DFT results

CdSb2 [P43212] by r2SCAN meta-GGA → min. optical phonon freq. at Γ (imag. as negative) 22.08 cm^-1